{"formula": "Ba3YHf2O9", "sg": "P-3m1", "case": "neutral point defect V_Hf, 30-atom supercell", "xc": "MVS", "density of states N(E) averaged over approximately EF ± 0.4 eV [states/eV per atom]": 0.986}
{"formula": "TiNiAl5", "sg": "R3m", "case": "Cd substituting for Al (site 5 of 5), 1 in 20", "xc": "r2SCAN meta-GGA", "density of states N(E) averaged over approximately EF ± 0.4 eV [states/eV per atom]": 0.503}
{"formula": "Sr2MgBi2", "sg": "Cmc21", "case": "(110) surface, 14.1 Å film", "xc": "r²SCAN+D3(BJ)-ATM", "IP [eV]": 3.04}
{"formula": "YZrCu2Ga2(11-20) slab", "sg": "P-6m2", "case": "slab thickness = 4.2 Å", "xc": "vdW-DF2", "calculated band gap [eV]": 0.00}
{"formula": "ordered Sn0.8Ge0.2Se", "sg": "I4", "case": "point defect Sb_Ge, sublattice concentration 1/4", "xc": "r²SCAN+rVV10", "remark": "doubtful", "substitutional energy [eV]": 0.57}
{"formula": "HfZrSnS2Te3Se", "sg": "Cm", "xc": "DFT-LDA", "density of states N(E) averaged over approximately EF ± 0.4 eV [states/eV per atom]": 0.380}
{"formula": "CaMnIn5", "sg": "P4/mmm", "case": "neutral point defect V_In (12-fold site), 28 atoms per supercell, pure elements as reference", "xc": "r2SCAN meta-GGA", "ΔEf [eV]": 0.77}
{"formula": "La2PdAs2", "sg": "P63/mmc", "case": "point defect Ni_Pd, sublattice concentration 1/6", "xc": "r2SCAN meta-GGA", "cell length a [angstrom]": 4.376, "c-axis lattice parameter [angstrom]": 15.20, "average distance from the dopant site to its 3 nearest neighbors [angstrom]": 2.411, "relative change in volume per atom [%]": -0.860}